Computed values

When SrCaZr2O6 in Cmmm, No. 65 is calculated with DFT-LDA (remark: doubtful: it includes the strain energy of another functional's geometry), the total-energy difference E − E_P4/mmm is -76.39 meV atom⁻¹.
When TiW in Cmmm, No. 65 is calculated with MACE-MPA-0 (machine-learned potential), the total-energy difference E − E_P4/mmm is -192.5 meV atom⁻¹.
When CuCl2 in P-3m1, No. 164 is calculated with DFT-LDA (remark: doubtful: it includes the strain energy of another functional's geometry), the total-energy difference E − E_P4/mmm is -197.9 meV atom⁻¹.
We ran r2SCAN meta-GGA on NaBiS2 in Fdd2, No. 43 and found that its total-energy difference E − E_P4/mmm is -79.46 meV atom⁻¹.
When Ca2ZrTiO6 in Amm2, No. 38 is calculated with DFT (PBEsol), the total-energy difference E − E_P4/mmm is -44.05 meV atom⁻¹.
When Ba2ZrHfO6 in P4/mmm (started as Pmmm) is calculated with vdW-DF-cx, the total-energy difference E − E_P4/mmm is 0.00 meV atom⁻¹.
We ran DFT (PBEsol) on Sr2ZrTiO6 in I4/m, No. 87 and found that its total-energy difference E − E_P4/mmm is -32.32 meV atom⁻¹.
We ran DFT (PBEsol) on Sr2SnTiO6 in P4/mmm, No. 123 (initialized in the P4mm phase) and found that its total-energy difference E − E_P4/mmm is 0.00 meV atom⁻¹.
When BaPd2P2 in I4/mmm, No. 139 (initialized in the C2/m phase) is calculated with DFT (PBE), the total-energy difference E − E_P4/mmm is 32.90 meV atom⁻¹.
We ran PET-OMat-S (machine-learned potential) on BiSb in P4/mmm, No. 123 (initial structure: Pm) and found that its total-energy difference E − E_P4/mmm is 0.00 meV atom⁻¹.
When Pb2ZrNbO6 in P4mm, No. 99 is calculated with rSCAN (remark: doubtful: it includes the strain energy of another functional's geometry), the total-energy difference E − E_P4/mmm is -21.25 meV atom⁻¹.
We ran r2SCAN meta-GGA on Sr2ZrRuO6 in P4/mmm, No. 123 (initialized in the P4mm phase) (remark: doubtful: it includes the strain energy of another functional's geometry) and found that its total-energy difference E − E_P4/mmm is 0.01 meV atom⁻¹.
We ran PBE+U on NbTiO4 in Cmmm (remark: doubtful: it includes the strain energy of another functional's geometry) and found that its total-energy difference E − E_P4/mmm is -193.4 meV atom⁻¹.
When AuIn in P4/mmm, No. 123 (input structure: Cmmm, No. 65) is calculated with DFT (PBEsol), the total-energy difference E − E_P4/mmm is -0.13 meV atom⁻¹, the VRH shear modulus G is 17.11 GPa, the VRH Young's modulus is 48.64 GPa, the elastic modulus C11 is 119.8 GPa, the elastic modulus C12 is 97.77 GPa and the elastic modulus C13 is 88.03 GPa.
We ran MS2 on MgIn3 in I4/mmm, No. 139 (remark: doubtful: it includes the strain energy of another functional's geometry) and found that its total-energy difference E − E_P4/mmm is -17.66 meV atom⁻¹.
When Pb2SnTiO6 in R3m, No. 160 is calculated with MACE-MPA-0 (machine-learned potential), the total-energy difference E − E_P4/mmm is -16.51 meV atom⁻¹.